Computed values

When Ti2WC3 in C2/m, monoclinic is calculated with r²SCAN, the lightness in the CIE L*a*b* color space is 68, the color coordinate a* is 2, the CIELAB b* is -3 and the colour coordinate C* (CIELAB) is 3.
We ran r²SCAN on Pd2Pt8Zn in C2/m and found that its lightness in the CIE L*a*b* color space is 89, its color coordinate a* is 0.00, its CIELAB b* is 4 and its colour coordinate C* (CIELAB) is 4.
We ran r²SCAN on LaPd2PtSi in I4mm and found that its lightness in the CIE L*a*b* color space is 76, its color coordinate a* is 1, its CIELAB b* is 3 and its colour coordinate C* (CIELAB) is 3.
When HfZr2B6 in P6/mmm is calculated with r²SCAN, the lightness in the CIE L*a*b* color space is 77, the color coordinate a* is 0.00, the CIELAB b* is 2 and the colour coordinate C* (CIELAB) is 2.